- triclinic Cu6GeZn2 (P-1, triclinic): PBEsol volume per atom 12.2 Å^3/atom
- tetragonal CaLa2Sb2 (I4/mmm, tetragonal), (112) slab: r2SCAN+rVV10 electron work function 3.22 eV
- monoclinic AsSeTe (C2/m, monoclinic), (51-2) slab: r2SCAN+rVV10 surface formation energy 0.26 J/m^2
- orthorhombic Fe3Mn13 (Amm2, orthorhombic): r2SCAN maximum atomic magnetic moment μ_max 3.62 μ_B, Js 0.32 T, abs(P(EF)) 18 %
- orthorhombic BiO4Sc (P2_12_12, orthorhombic): HSE06 volume per atom 12.5 Å^3/atom
- orthorhombic GaOZr3 (Cmcm, orthorhombic): r2SCAN logarithmic moment ω_log of the Eliashberg spectral function at the r2SCAN level 19.1 meV, London magnetic penetration depth of the defect-free crystal from r2SCAN 70 nm, clean-limit coherence length (r2SCAN) 434 nm, λep⟨(ħω)²⟩ with the r²SCAN functional 252 meV²
- tetragonal AgCuHgS4Sn (I-4, tetragonal): r2SCAN shear modulus 19 GPa, elastic modulus 51 GPa
- rhombohedral C2Zr3 (R-3m, rhombohedral): r2SCAN+rVV10, for the best-conducting or the mean polarisation (remark: above a zero of ε1 at 0.37 eV that is too damped to count) lowest plasmon energy ħω_p (highest-conductivity or averaged polarization) 16.88 eV
- Gd4Te7 (P-4m2): HSE06 calculated band gap Eg 0.00 eV
- orthorhombic AlO6Y3 (Cmc2_1, orthorhombic): Boltzmann equation in r2SCAN wave-like tunneling fraction of the lattice thermal conductivity at 300 K from the Boltzmann transport equation with r2SCAN 8.48 %, κL,max/κL,min at 300 K (r2SCAN, BTE) 1.63, lattice thermal conductivity along the least conductive direction at 300 K (BTE, r2SCAN) 4.02 W/(m·K), average phonon linewidth-to-frequency ratio at 300 K from the Boltzmann transport equation with r2SCAN 1.81 %, average κL at 300 K (BTE, r2SCAN) 5.30 W/(m·K), mean phonon thermal conductivity κph at 300 K and 20 nm grain size calculated with the r2SCAN functional 2.36 W/(m·K)
- Ba2Lu2O5 (Ima2): r2SCAN lattice thermal conductivity along the most conductive direction at 300 K (BTE, r2SCAN) 2.68 W/(m·K)
- α-As2BaZn2: r2SCAN+rVV10 with independent particles and HSE06's gap, at long wavelengths static birefringence Δn (IPA) 0.120, independent-particle refractive index in the long-wavelength limit 3.46